Q: What does r2SCAN give for an O atom (of a hydroxyl; neighbours Zn at 1.99 Å (which has 4 O), In at 2.32 Å (6 O); H at 0.962 Å; 0.96 Å from the defect) at interstitial H (charge -1; as a hydroxyl; nearest metals Zn at 2.5 Å, Ga at 2.7 Å, Ga at 2.8 Å, Zn at 2.8 Å and In at 2.9 Å) in amorphous InGaZnO4 quenched at 3 K/ps (remark: not checked against measurements; a learned potential made the glass; metals trap two of the electrons, and in HSE06 such forms are almost never as stable as charge +1; without the cell's charged background, about 0.2 eV higher per unit of positive charge; with the core hole its sign may differ)?
A: The initial-state O 1s core-level shift (CLS) from the mean O binding energy in the defect-free film is -0.32 eV and the initial-state oxygen 1s core-electron binding energy minus that of the same atom without the defect is 0.15 eV.